Simulation summary

interstitial carbon close to the interface of Al2O3 with the (0001) face of 4H-SiC, 4.4 Å into the 4H-SiC from interface 1, the Si face, (0001), of 4H-SiC against Al2O3, bonded to 1 C + 2 Si at charge +2, bonded to 1 C + 3 Si at charge -2 | HSE06 (remark: one site in one model; this method missed its lab check) | isotropic hyperfine constant a_iso for C-13 on the atom carrying the most spin, charge state 0 20.7 MHz
O dangling bond (backed by one Si) with added F near the interface of SiO2 on the polar faces of 4H-SiC, 3.3 Å into the a-SiO2 from interface 1, (0001) Si face of 4H-SiC in contact with SiO2 | HSE06 (remark: one site in one model; the passivant doesn't stay bonded at the defect; the defect moves or rebonds away from this site; its depth differs with its charge; this method missed its lab check) | isotropic hyperfine constant a_iso for C-13 on the atom carrying the most spin, charge state -1 90.3 MHz